scalar-relativistic MP2 predicts that the isolated neutral Fe–Tc diatomic system (pair energy minus the sum of the isolated-atom energies, lowest state found) (remark: not checked against measurements; less sure, as one determinant describes the pair poorly; far from CCSD(T), as second order isn't enough) has an interaction energy (1.5 Å apart) of -1.604 eV and an interaction energy (1.8 Å apart) of -12.21 eV.
scalar-relativistic PBE0 predicts that the isolated neutral C–Au diatomic system (pair energy minus the sum of the isolated-atom energies, lowest state found) (remark: not checked against measurements) has an interaction energy (1.1 Å apart) of 25.87 eV, an interaction energy (1.2 Å apart) of 13.93 eV, an interaction energy (1.3 Å apart) of 6.611 eV, an interaction energy (1.4 Å apart) of 2.172 eV, an interaction energy (1.5 Å apart) of -0.443 eV and an interaction energy (1.6 Å apart) of -1.900 eV.
scalar-relativistic LDA gives the isolated neutral Li–Nb diatomic system (pair energy minus the sum of the isolated-atom energies, lowest state found) (remark: not checked against measurements) an interaction energy (0.8 Å apart) of 65.22 eV, an interaction energy (0.9 Å apart) of 41.20 eV, an interaction energy (1 Å apart) of 25.87 eV, an interaction energy (1.1 Å apart) of 16.13 eV, an interaction energy (1.2 Å apart) of 10.05 eV and an interaction energy (1.3 Å apart) of 6.338 eV.
scalar-relativistic PBE0 gives an isolated pair of neutral Ca and Au atoms (lowest electronic state found, relative to the separate atoms) (remark: not checked against measurements) an interaction energy (1.3 Å apart) of 41.71 eV, an interaction energy (1.4 Å apart) of 26.99 eV, an interaction energy (1.5 Å apart) of 17.42 eV, an interaction energy (1.6 Å apart) of 10.92 eV, an interaction energy (1.8 Å apart) of 3.625 eV and an interaction energy (2 Å apart) of 0.186 eV.
scalar-relativistic LDA gives the isolated neutral Cu–Zr diatomic system (pair energy minus the sum of the isolated-atom energies, lowest state found) (remark: not checked against measurements) an interaction energy (1.2 Å apart) of 42.32 eV, an interaction energy (1.3 Å apart) of 25.57 eV, an interaction energy (1.4 Å apart) of 15.09 eV, an interaction energy (1.5 Å apart) of 8.523 eV, an interaction energy (1.6 Å apart) of 4.392 eV and an interaction energy (1.8 Å apart) of 0.007 eV.
scalar-relativistic PBE0 predicts that the isolated neutral I–Hf diatomic system (pair energy minus the sum of the isolated-atom energies, lowest state found) (remark: not checked against measurements) has an interaction energy (0.4 Å apart) of 8287.5 eV, an interaction energy (0.45 Å apart) of 5707.4 eV, an interaction energy (0.5 Å apart) of 4060.4 eV, an interaction energy (0.6 Å apart) of 2208.1 eV, an interaction energy (0.7 Å apart) of 1260.7 eV and an interaction energy (0.8 Å apart) of 745.0 eV.
scalar-relativistic PBE0 predicts that the isolated neutral F–Ar diatomic system (pair energy minus the sum of the isolated-atom energies, lowest state found) (remark: not checked against measurements) has an interaction energy (2.4 Å apart) of -0.003 eV.
scalar-relativistic CCSD(T) gives an isolated pair of neutral Zr and Cs atoms (lowest electronic state found, relative to the separate atoms) (remark: not checked against measurements) an interaction energy (0.35 Å apart) of 8461.9 eV, an interaction energy (0.4 Å apart) of 5813.2 eV, an interaction energy (0.45 Å apart) of 4181.0 eV, an interaction energy (0.5 Å apart) of 3113.5 eV, an interaction energy (0.6 Å apart) of 1800.2 eV and an interaction energy (0.7 Å apart) of 1054.6 eV.